DFT results

Al(hfac)I adsorbed on Al/Cu-terminated θ-CuAl2(101) (hfac: hexafluoroacetylacetonate) was studied in rev-vdW-DF2, where its longest oxygen-carbon bond length in the adsorbate equals 1.45 Å, its maximum C–C bond distance in the adsorbate equals 1.53 Å and its longest carbon-fluorine bond length in the adsorbate equals 1.36 Å.